Computed values

compound	symmetry	method	bulk modulus [GPa]
monoclinic La2AsN	No. 11	r2SCAN	69
rhombohedral Zr4C2O3	No. 166	r2SCAN	211